Relaxed structures from a DFT study of Rh on Ni's site at the 1/2⟨110⟩ edge dislocation in Ni (Fm-3m)

They can include metastable forms and reference structures, such as a clean host or a free molecule. Learned potentials proposed many of the starting structures, and made any amorphous part.

The defect in the dipole's cell (Ni743Rh, net moment 478.7 μB), relaxed in RPBE with the first 504 atoms held:
744
Lattice="39.1815 0 0 0.065 24.6281 2.177 0 0 8.7077" pbc="T T T"
Ni 5.108 1.244 0.644
Ni 7.734 1.296 0.631
Ni 10.379 1.299 0.629
Ni 13.014 1.258 0.639
Ni 28.683 6.847 0.636
Ni 23.668 6.92 0.636
Ni 26.174 6.865 0.636
Ni 31.193 6.863 0.636
Ni 33.701 6.915 0.635
Ni 21.172 7.009 0.636
Ni 36.202 7.001 0.634
Ni 18.698 7.128 0.649
Ni 38.684 7.111 0.64
Ni 33.866 0.796 0.716
Ni 36.464 0.9 0.699
Ni 39.068 1.021 0.682
Ni 2.495 1.144 0.663
Ni 15.633 1.165 0.658
Ni 1.95 7.242 0.672
Ni 16.267 7.271 0.694
Ni 4.35 7.377 0.751
Ni 13.881 7.39 0.792
Ni 6.726 7.414 0.866
Ni 9.112 7.386 0.933
Ni 11.504 7.396 0.901
Ni 17.029 3.124 1.344
Ni 3.725 3.226 1.322
Ni 14.4 3.247 1.309
Ni 6.372 3.305 1.284
Ni 9.052 3.316 1.261
Ni 11.738 3.307 1.273
Ni 32.53 2.794 1.404
Ni 35.106 2.874 1.392
Ni 37.691 2.981 1.375
Ni 1.107 3.103 1.352
Ni 24.971 8.947 1.364
Ni 27.45 8.913 1.356
Ni 29.931 8.911 1.356
Ni 32.411 8.943 1.363
Ni 22.498 9.021 1.375
Ni 34.887 9.013 1.372
Ni 20.04 9.131 1.393
Ni 37.35 9.117 1.386
Ni 0.614 9.246 1.412
Ni 17.6 9.268 1.424
Ni 34.765 15.207 1.408
Ni 3.046 9.382 1.454
Ni 15.171 9.404 1.471
Ni 5.475 9.473 1.51
Ni 12.743 9.474 1.529
Ni 37.196 15.342 1.452
Ni 0.458 15.472 1.48
Ni 2.919 15.581 1.495
Ni 15.308 15.595 1.495
Ni 5.393 15.655 1.505
Ni 7.874 15.692 1.512
Ni 10.355 15.694 1.513
Ni 12.835 15.663 1.506
Ni 7.901 9.487 1.557
Ni 10.321 9.48 1.565
Ni 7.706 5.32 1.839
Ni 10.4 5.315 1.826
Ni 4.979 5.29 1.928
Ni 13.115 5.297 1.888
Ni 18.449 5.08 2.047
Ni 2.304 5.186 2.016
Ni 15.824 5.208 1.991
Ni 26.131 4.813 2.101
Ni 28.675 4.793 2.104
Ni 31.219 4.811 2.102
Ni 23.583 4.872 2.093
Ni 33.765 4.868 2.095
Ni 21.026 4.964 2.076
Ni 36.318 4.956 2.081
Ni 38.884 5.065 2.058
Ni 31.156 10.986 2.083
Ni 33.618 11.035 2.101
Ni 36.073 11.129 2.122
Ni 38.519 11.255 2.146
Ni 6.521 23.87 2.143
Ni 9.123 23.899 2.14
Ni 11.729 23.88 2.143
Ni 1.777 11.389 2.175
Ni 16.441 11.41 2.183
Ni 4.22 11.498 2.208
Ni 13.998 11.509 2.219
Ni 6.668 11.551 2.242
Ni 35.863 17.345 2.189
Ni 38.304 17.478 2.225
Ni 1.602 17.592 2.234
Ni 4.101 17.68 2.233
Ni 6.608 17.737 2.232
Ni 11.627 17.743 2.233
Ni 14.134 17.693 2.233
Ni 9.118 17.758 2.233
Ni 35.293 23.446 2.207
Ni 37.903 23.568 2.189
Ni 1.325 23.69 2.171
Ni 3.924 23.797 2.155
Ni 14.329 23.814 2.152
Ni 9.111 11.559 2.261
Ni 11.552 11.55 2.251
Ni 1.19 1.083 2.85
Ni 3.801 1.199 2.83
Ni 14.324 1.217 2.825
Ni 6.419 1.277 2.813
Ni 9.055 1.302 2.806
Ni 11.7 1.285 2.81
Ni 29.938 6.85 2.813
Ni 24.92 6.888 2.813
Ni 27.428 6.852 2.813
Ni 32.447 6.885 2.813
Ni 22.418 6.961 2.812
Ni 34.953 6.954 2.812
Ni 19.931 7.065 2.817
Ni 37.446 7.053 2.812
Ni 0.732 7.174 2.829
Ni 17.476 7.196 2.843
Ni 34.812 13.142 2.85
Ni 35.164 0.845 2.885
Ni 37.765 0.959 2.868
Ni 3.156 7.313 2.882
Ni 15.07 7.342 2.914
Ni 37.253 13.266 2.881
Ni 0.512 13.399 2.909
Ni 2.961 13.516 2.931
Ni 15.26 13.531 2.935
Ni 5.305 19.762 2.947
Ni 7.85 19.805 2.942
Ni 10.393 19.809 2.942
Ni 12.938 19.773 2.947
Ni 5.539 7.412 2.986
Ni 12.693 7.405 3.028
Ni 5.42 13.593 2.951
Ni 7.882 13.627 2.967
Ni 10.342 13.628 2.97
Ni 12.802 13.6 2.956
Ni 36.792 19.465 3.01
Ni 0.195 19.583 2.977
Ni 2.755 19.685 2.958
Ni 7.917 7.398 3.088
Ni 10.31 7.385 3.107
Ni 7.709 3.316 3.446
Ni 10.396 3.313 3.439
Ni 38.988 3.041 3.541
Ni 18.335 3.058 3.535
Ni 2.413 3.166 3.515
Ni 15.718 3.189 3.505
Ni 5.044 3.275 3.48
Ni 13.074 3.287 3.467
Ni 26.21 8.926 3.536
Ni 28.69 8.908 3.532
Ni 31.171 8.923 3.536
Ni 23.733 8.979 3.546
Ni 33.65 8.973 3.544
Ni 31.243 2.767 3.585
Ni 33.817 2.83 3.576
Ni 36.397 2.925 3.561
Ni 21.267 9.072 3.56
Ni 36.121 9.061 3.555
Ni 18.818 9.197 3.583
Ni 38.576 9.179 3.574
Ni 1.832 9.315 3.608
Ni 16.385 9.34 3.623
Ni 35.98 15.273 3.609
Ni 38.416 15.409 3.645
Ni 3.975 21.765 3.647
Ni 6.55 21.832 3.638
Ni 11.697 21.841 3.638
Ni 14.274 21.78 3.647
Ni 9.123 21.859 3.636
Ni 4.26 9.437 3.658
Ni 13.957 9.45 3.677
Ni 6.689 9.487 3.714
Ni 9.111 9.482 3.743
Ni 11.531 9.481 3.729
Ni 1.686 15.53 3.666
Ni 4.155 15.623 3.677
Ni 14.072 15.634 3.678
Ni 6.633 15.678 3.686
Ni 9.115 15.697 3.69
Ni 11.595 15.683 3.687
Ni 35.373 21.423 3.711
Ni 37.983 21.548 3.684
Ni 1.394 21.666 3.663
Ni 9.055 5.318 4.001
Ni 11.751 5.312 4.023
Ni 6.346 5.315 4.052
Ni 14.48 5.262 4.12
Ni 19.742 5.019 4.241
Ni 37.598 5.008 4.248
Ni 0.997 5.125 4.218
Ni 17.145 5.144 4.201
Ni 3.63 5.245 4.156
Ni 24.858 4.838 4.275
Ni 27.404 4.798 4.28
Ni 29.947 4.797 4.28
Ni 32.491 4.835 4.277
Ni 22.306 4.915 4.263
Ni 35.04 4.909 4.266
Ni 32.387 11.005 4.269
Ni 34.847 11.077 4.288
Ni 37.297 11.19 4.31
Ni 0.557 11.322 4.337
Ni 17.661 11.343 4.344
Ni 34.66 17.274 4.329
Ni 2.625 23.747 4.339
Ni 5.222 23.839 4.325
Ni 15.63 23.765 4.337
Ni 7.821 23.89 4.318
Ni 10.426 23.895 4.318
Ni 13.029 23.852 4.323
Ni 2.998 11.449 4.368
Ni 5.444 11.532 4.402
Ni 12.774 11.536 4.413
Ni 15.22 11.467 4.377
Ni 7.89 11.559 4.431
Ni 10.331 11.557 4.436
Ni 37.078 17.414 4.389
Ni 0.359 17.538 4.409
Ni 2.849 17.64 4.411
Ni 5.354 17.713 4.409
Ni 12.881 17.723 4.41
Ni 7.863 17.752 4.409
Ni 10.373 17.755 4.41
Ni 33.986 23.393 4.394
Ni 36.598 23.506 4.375
Ni 39.206 23.63 4.357
Ni 39.068 1.021 5.036
Ni 2.495 1.144 5.017
Ni 5.109 1.244 4.998
Ni 15.633 1.165 5.012
Ni 7.734 1.296 4.985
Ni 10.379 1.299 4.983
Ni 13.014 1.258 4.993
Ni 28.683 6.847 4.99
Ni 23.668 6.92 4.989
Ni 26.174 6.865 4.99
Ni 31.193 6.863 4.99
Ni 33.701 6.915 4.989
Ni 21.172 7.009 4.99
Ni 36.202 7.001 4.988
Ni 18.698 7.128 5.003
Ni 38.684 7.111 4.994
Ni 1.95 7.242 5.026
Ni 16.267 7.271 5.048
Ni 33.589 13.097 5.01
Ni 36.033 13.2 5.043
Ni 33.866 0.796 5.069
Ni 36.464 0.9 5.053
Ni 4.35 7.376 5.105
Ni 13.881 7.39 5.146
Ni 38.473 13.333 5.073
Ni 1.735 13.461 5.097
Ni 4.189 13.56 5.118
Ni 6.651 13.615 5.137
Ni 9.112 13.63 5.148
Ni 11.572 13.618 5.142
Ni 14.032 13.571 5.123
Ni 1.477 19.636 5.143
Ni 4.031 19.727 5.128
Ni 14.212 19.741 5.128
Ni 6.578 19.788 5.12
Ni 9.122 19.812 5.119
Ni 11.665 19.796 5.121
Ni 6.726 7.414 5.22
Ni 35.48 19.403 5.214
Ni 38.089 19.525 5.168
Ni 9.112 7.386 5.287
Ni 11.504 7.395 5.255
Ni 6.372 3.305 5.638
Ni 9.051 3.316 5.615
Ni 11.738 3.307 5.626
Ni 35.106 2.874 5.746
Ni 37.691 2.981 5.728
Ni 1.107 3.103 5.706
Ni 17.029 3.124 5.698
Ni 3.725 3.226 5.675
Ni 14.4 3.247 5.663
Ni 24.971 8.947 5.717
Ni 27.45 8.913 5.71
Ni 29.931 8.911 5.71
Ni 32.411 8.943 5.716
Ni 22.498 9.021 5.729
Ni 34.887 9.013 5.726
Ni 20.04 9.131 5.746
Ni 37.35 9.117 5.739
Ni 32.53 2.794 5.758
Ni 0.614 9.246 5.765
Ni 17.6 9.268 5.778
Ni 3.046 9.382 5.808
Ni 15.171 9.404 5.825
Ni 34.765 15.207 5.761
Ni 37.196 15.342 5.806
Ni 0.458 15.472 5.834
Ni 2.919 15.581 5.849
Ni 15.308 15.595 5.849
Ni 0.1 21.609 5.85
Ni 2.686 21.719 5.832
Ni 5.263 21.803 5.819
Ni 12.985 21.815 5.818
Ni 7.837 21.851 5.813
Ni 10.41 21.855 5.814
Ni 5.475 9.473 5.864
Ni 7.901 9.487 5.911
Ni 10.321 9.48 5.919
Ni 12.743 9.474 5.883
Ni 5.393 15.655 5.858
Ni 7.874 15.692 5.866
Ni 10.355 15.694 5.867
Ni 12.835 15.663 5.86
Ni 36.681 21.485 5.874
Ni 7.706 5.32 6.193
Ni 10.4 5.315 6.18
Ni 13.115 5.297 6.241
Ni 15.824 5.208 6.345
Ni 4.98 5.29 6.282
Ni 23.583 4.872 6.447
Ni 33.765 4.868 6.449
Ni 21.026 4.964 6.43
Ni 36.318 4.956 6.435
Ni 18.449 5.08 6.401
Ni 38.884 5.065 6.412
Ni 2.304 5.186 6.37
Ni 31.156 10.986 6.437
Ni 26.131 4.813 6.455
Ni 28.675 4.793 6.458
Ni 31.219 4.811 6.456
Ni 33.618 11.035 6.455
Ni 36.073 11.129 6.476
Ni 38.519 11.255 6.5
Ni 1.777 11.389 6.529
Ni 16.441 11.41 6.537
Ni 35.863 17.345 6.543
Ni 37.903 23.568 6.542
Ni 1.325 23.69 6.525
Ni 3.924 23.797 6.508
Ni 14.329 23.814 6.506
Ni 6.521 23.87 6.497
Ni 9.123 23.899 6.494
Ni 11.729 23.88 6.496
Ni 4.22 11.498 6.562
Ni 13.998 11.509 6.572
Ni 6.668 11.551 6.596
Ni 9.111 11.559 6.614
Ni 11.552 11.55 6.605
Ni 38.304 17.478 6.579
Ni 1.602 17.592 6.588
Ni 4.101 17.68 6.587
Ni 6.608 17.737 6.586
Ni 11.627 17.743 6.587
Ni 14.134 17.693 6.587
Ni 9.118 17.758 6.587
Ni 35.293 23.446 6.561
Ni 35.164 0.845 7.239
Ni 37.765 0.959 7.222
Ni 1.19 1.083 7.204
Ni 3.801 1.199 7.184
Ni 14.324 1.217 7.179
Ni 6.419 1.277 7.167
Ni 9.056 1.302 7.16
Ni 11.699 1.285 7.164
Ni 29.938 6.85 7.167
Ni 24.92 6.888 7.167
Ni 27.428 6.852 7.167
Ni 32.447 6.885 7.167
Ni 22.418 6.961 7.166
Ni 34.953 6.954 7.166
Ni 19.931 7.065 7.171
Ni 37.446 7.053 7.167
Ni 0.732 7.174 7.183
Ni 17.476 7.196 7.197
Ni 3.156 7.313 7.236
Ni 34.812 13.142 7.204
Ni 37.253 13.266 7.235
Ni 15.07 7.342 7.268
Ni 5.539 7.412 7.34
Ni 0.512 13.399 7.263
Ni 2.961 13.516 7.285
Ni 15.26 13.531 7.289
Ni 5.42 13.593 7.305
Ni 7.882 13.627 7.321
Ni 10.342 13.628 7.324
Ni 12.802 13.6 7.31
Ni 0.195 19.583 7.331
Ni 2.755 19.685 7.312
Ni 5.305 19.762 7.3
Ni 7.85 19.805 7.296
Ni 10.393 19.809 7.296
Ni 12.938 19.773 7.301
Ni 7.917 7.398 7.442
Ni 12.694 7.405 7.382
Ni 36.792 19.465 7.364
Ni 10.31 7.385 7.461
Ni 5.044 3.275 7.834
Ni 7.709 3.316 7.8
Ni 10.396 3.314 7.793
Ni 13.074 3.287 7.821
Ni 31.243 2.767 7.939
Ni 33.817 2.83 7.93
Ni 36.397 2.925 7.915
Ni 38.988 3.041 7.895
Ni 18.335 3.058 7.889
Ni 2.413 3.167 7.869
Ni 15.718 3.19 7.859
Ni 26.21 8.926 7.89
Ni 28.69 8.908 7.886
Ni 31.171 8.923 7.89
Ni 23.733 8.979 7.9
Ni 33.65 8.973 7.898
Ni 21.267 9.072 7.914
Ni 36.121 9.061 7.909
Ni 18.818 9.197 7.937
Ni 38.576 9.179 7.928
Ni 1.832 9.315 7.962
Ni 16.385 9.34 7.977
Ni 4.26 9.437 8.012
Ni 13.957 9.45 8.031
Ni 35.98 15.273 7.963
Ni 38.416 15.409 7.999
Ni 1.686 15.53 8.02
Ni 4.155 15.623 8.031
Ni 14.072 15.634 8.032
Ni 6.633 15.678 8.04
Ni 9.115 15.697 8.045
Ni 11.595 15.683 8.042
Ni 37.984 21.548 8.038
Ni 1.394 21.666 8.017
Ni 3.975 21.765 8.001
Ni 6.55 21.832 7.992
Ni 11.697 21.841 7.992
Ni 14.274 21.78 8.001
Ni 9.123 21.859 7.99
Ni 6.689 9.487 8.068
Ni 9.111 9.482 8.098
Ni 11.531 9.481 8.083
Ni 35.373 21.423 8.065
Ni 6.346 5.315 8.406
Ni 9.054 5.318 8.355
Ni 11.751 5.312 8.377
Ni 3.63 5.245 8.51
Ni 14.48 5.262 8.474
Ni 24.858 4.838 8.629
Ni 27.404 4.798 8.634
Ni 29.947 4.797 8.635
Ni 32.491 4.835 8.631
Ni 22.306 4.915 8.617
Ni 35.04 4.909 8.62
Ni 19.742 5.019 8.595
Ni 37.598 5.008 8.602
Ni 0.997 5.125 8.572
Ni 17.145 5.144 8.556
Ni 32.387 11.005 8.623
Ni 34.847 11.077 8.642
Ni 37.297 11.19 8.664
Ni 0.557 11.322 8.691
Ni 17.661 11.343 8.698
Ni 2.998 11.449 8.722
Ni 15.22 11.467 8.731
Ni 34.66 17.274 8.683
Ni 37.078 17.414 8.743
Ni 33.986 23.393 8.749
Ni 36.598 23.506 8.729
Ni 39.206 23.63 8.711
Ni 2.625 23.747 8.694
Ni 5.222 23.839 8.679
Ni 15.63 23.765 8.691
Ni 7.821 23.89 8.672
Ni 10.426 23.895 8.672
Ni 13.029 23.852 8.677
Ni 5.444 11.532 8.757
Ni 12.774 11.536 8.767
Ni 7.89 11.559 8.785
Ni 10.331 11.557 8.79
Ni 0.359 17.538 8.763
Ni 2.85 17.64 8.765
Ni 5.354 17.713 8.763
Ni 12.881 17.723 8.764
Ni 7.863 17.752 8.763
Ni 10.373 17.755 8.764
Ni 33.589 13.097 9.364
Ni 36.033 13.2 9.397
Ni 38.473 13.333 9.427
Ni 1.735 13.461 9.452
Ni 4.189 13.56 9.472
Ni 6.651 13.615 9.491
Ni 9.112 13.63 9.502
Ni 11.572 13.618 9.496
Ni 14.032 13.571 9.477
Ni 38.089 19.525 9.522
Ni 1.477 19.636 9.497
Ni 4.031 19.727 9.482
Ni 14.212 19.741 9.482
Ni 6.578 19.788 9.475
Ni 9.121 19.812 9.473
Ni 11.665 19.796 9.475
Ni 35.48 19.403 9.569
Ni 36.681 21.485 10.228
Ni 0.1 21.609 10.204
Ni 2.686 21.719 10.186
Ni 5.263 21.803 10.173
Ni 12.985 21.815 10.173
Ni 7.837 21.851 10.168
Ni 10.41 21.855 10.168
Ni 26.062 0.734 0.724
Ni 28.671 0.714 0.73
Ni 31.271 0.731 0.726
Ni 23.459 0.804 0.713
Ni 20.854 0.915 0.698
Ni 18.247 1.039 0.679
Ni 25.068 15.118 1.349
Ni 24.807 2.798 1.402
Ni 27.382 2.754 1.408
Ni 29.957 2.753 1.41
Ni 22.227 2.882 1.389
Ni 19.635 2.995 1.37
Ni 32.335 15.127 1.351
Ni 22.635 15.202 1.405
Ni 20.208 15.353 1.45
Ni 17.767 15.489 1.479
Ni 28.7 17.22 1.932
Ni 26.303 17.213 1.976
Ni 31.09 17.193 1.989
Ni 23.775 11.039 2.104
Ni 26.235 10.989 2.083
Ni 28.695 10.974 2.074
Ni 21.321 11.139 2.126
Ni 23.918 17.175 2.114
Ni 33.467 17.216 2.103
Ni 18.879 11.272 2.152
Ni 21.539 17.351 2.185
Ni 19.105 17.493 2.224
Ni 16.63 17.608 2.233
Ni 27.419 23.323 2.242
Ni 30.055 23.311 2.239
Ni 24.774 23.361 2.226
Ni 32.68 23.352 2.227
Ni 22.147 23.465 2.209
Ni 19.537 23.585 2.188
Ni 16.93 23.71 2.169
Ni 16.94 1.104 2.846
Ni 27.478 13.049 2.788
Ni 29.919 13.045 2.788
Ni 25.034 13.068 2.816
Ni 32.365 13.067 2.815
Ni 27.363 0.714 2.902
Ni 29.971 0.715 2.906
Ni 24.76 0.763 2.894
Ni 32.569 0.758 2.899
Ni 22.159 0.854 2.882
Ni 19.552 0.975 2.865
Ni 22.587 13.144 2.851
Ni 20.148 13.278 2.883
Ni 17.709 13.417 2.911
Ni 20.63 19.478 3.012
Ni 18.047 19.6 2.978
Ni 15.487 19.701 2.958
Ni 23.263 19.345 3.111
Ni 34.15 19.347 3.077
Ni 26.07 19.302 3.227
Ni 28.741 19.29 3.218
Ni 31.433 19.287 3.179
Ni 26.28 15.125 3.498
Ni 28.701 15.123 3.477
Ni 31.122 15.116 3.502
Ni 28.669 2.747 3.586
Ni 23.518 2.835 3.573
Ni 26.095 2.769 3.583
Ni 20.934 2.935 3.557
Ni 23.851 15.148 3.563
Ni 33.551 15.156 3.557
Ni 21.424 15.279 3.607
Ni 18.99 15.424 3.644
Ni 16.54 15.546 3.665
Ni 24.708 21.322 3.746
Ni 32.741 21.321 3.747
Ni 22.059 21.434 3.716
Ni 19.448 21.565 3.685
Ni 16.855 21.684 3.663
Ni 27.405 21.304 3.787
Ni 30.079 21.293 3.78
Ni 27.505 17.218 4.116
Ni 29.9 17.209 4.126
Ni 25.121 17.198 4.209
Ni 32.279 17.189 4.221
Ni 25.004 11.008 4.27
Ni 27.465 10.978 4.253
Ni 29.925 10.976 4.253
Ni 22.546 11.083 4.292
Ni 20.099 11.203 4.315
Ni 22.74 17.271 4.33
Ni 20.33 17.426 4.388
Ni 17.872 17.554 4.407
Ni 15.384 17.654 4.41
Ni 26.087 23.325 4.407
Ni 28.737 23.31 4.419
Ni 31.371 23.325 4.412
Ni 23.463 23.399 4.391
Ni 20.843 23.52 4.374
Ni 18.232 23.648 4.355
Ni 18.247 1.039 5.033
Ni 28.7 13.044 4.96
Ni 23.81 13.097 5.013
Ni 26.257 13.054 4.975
Ni 31.142 13.05 4.976
Ni 21.367 13.209 5.045
Ni 26.061 0.731 5.077
Ni 28.665 0.706 5.081
Ni 31.27 0.73 5.08
Ni 23.46 0.803 5.066
Ni 20.857 0.911 5.05
Ni 18.929 13.35 5.075
Ni 16.486 13.479 5.1
Ni 16.765 19.654 5.144
Ni 21.939 19.412 5.223
Ni 19.335 19.541 5.171
Ni 24.653 19.313 5.319
Ni 32.796 19.306 5.307
Ni 27.407 19.29 5.395
Ni 30.079 19.285 5.387
Ni 22.227 2.882 5.743
Ni 19.636 2.994 5.723
Ni 25.068 15.129 5.702
Ni 27.494 15.119 5.658
Ni 29.912 15.118 5.661
Ni 32.336 15.126 5.705
Ni 24.807 2.797 5.756
Ni 27.382 2.753 5.761
Ni 29.956 2.752 5.763
Ni 22.638 15.21 5.762
Ni 20.21 15.355 5.805
Ni 17.768 15.489 5.833
Ni 15.563 21.736 5.831
Ni 26.046 21.299 5.936
Ni 31.413 21.297 5.943
Ni 23.382 21.373 5.901
Ni 34.061 21.365 5.905
Ni 20.752 21.499 5.875
Ni 18.15 21.627 5.85
Ni 28.739 21.293 5.963
Ni 26.318 17.195 6.322
Ni 28.705 17.218 6.286
Ni 31.092 17.193 6.344
Ni 26.235 10.988 6.437
Ni 28.696 10.972 6.427
Ni 23.937 17.219 6.443
Ni 23.774 11.039 6.458
Ni 21.321 11.138 6.479
Ni 18.879 11.272 6.506
Ni 33.468 17.216 6.457
Ni 21.546 17.354 6.542
Ni 19.538 23.584 6.542
Ni 16.93 23.71 6.523
Ni 19.107 17.493 6.578
Ni 16.631 17.608 6.587
Ni 27.406 23.308 6.589
Ni 30.055 23.31 6.594
Ni 24.774 23.359 6.574
Ni 32.68 23.352 6.581
Ni 22.154 23.456 6.558
Ni 27.481 13.041 7.14
Ni 29.92 13.044 7.142
Ni 24.76 0.764 7.25
Ni 22.159 0.855 7.236
Ni 19.553 0.975 7.219
Ni 16.94 1.104 7.2
Ni 22.586 13.145 7.205
Ni 25.034 13.066 7.168
Ni 32.365 13.067 7.169
Ni 20.148 13.278 7.237
Ni 27.364 0.715 7.257
Ni 29.969 0.713 7.258
Ni 32.569 0.758 7.253
Ni 17.709 13.417 7.265
Ni 18.047 19.6 7.332
Ni 15.487 19.701 7.311
Ni 34.15 19.347 7.431
Ni 23.272 19.357 7.42
Ni 20.632 19.479 7.37
Ni 26.042 19.287 7.511
Ni 31.432 19.287 7.534
Ni 28.739 19.287 7.576
Ni 26.288 15.105 7.848
Ni 28.703 15.121 7.831
Ni 28.67 2.748 7.94
Ni 23.518 2.836 7.927
Ni 26.095 2.771 7.936
Ni 20.933 2.936 7.911
Ni 31.123 15.116 7.856
Ni 23.851 15.15 7.907
Ni 33.551 15.156 7.911
Ni 21.424 15.28 7.961
Ni 18.991 15.425 7.998
Ni 16.54 15.546 8.019
Ni 19.449 21.565 8.039
Ni 16.855 21.684 8.017
Ni 24.71 21.337 8.09
Ni 27.391 21.293 8.128
Ni 30.077 21.291 8.133
Ni 32.742 21.321 8.101
Ni 22.06 21.436 8.062
Ni 25.133 17.148 8.538
Ni 27.507 17.216 8.471
Ni 29.9 17.209 8.481
Ni 25.005 11.007 8.624
Ni 27.466 10.977 8.607
Ni 29.925 10.976 8.608
Ni 22.546 11.082 8.645
Ni 32.279 17.189 8.576
Ni 20.099 11.202 8.668
Ni 22.751 17.277 8.678
Ni 20.334 17.427 8.741
Ni 23.462 23.404 8.746
Ni 20.844 23.52 8.727
Ni 18.233 23.648 8.709
Ni 17.873 17.554 8.761
Ni 15.384 17.654 8.764
Ni 26.091 23.33 8.763
Ni 28.73 23.305 8.769
Ni 31.37 23.324 8.765
Ni 28.698 13.046 9.315
Ni 26.258 13.051 9.329
Ni 31.141 13.051 9.33
Ni 23.81 13.096 9.364
Ni 21.366 13.206 9.397
Ni 18.929 13.349 9.428
Ni 16.486 13.479 9.454
Ni 19.333 19.541 9.524
Ni 16.764 19.654 9.497
Ni 21.945 19.416 9.572
Rh 24.683 19.299 9.692
Ni 27.402 19.296 9.745
Ni 30.081 19.285 9.74
Ni 32.799 19.306 9.66
Ni 27.49 15.126 10.013
Ni 29.91 15.119 10.015
Ni 20.751 21.501 10.229
Ni 18.15 21.627 10.204
Ni 15.563 21.736 10.185
Ni 26.073 21.328 10.311
Ni 28.739 21.296 10.315
Ni 31.414 21.297 10.296
Ni 23.363 21.394 10.265
Ni 34.061 21.366 10.259
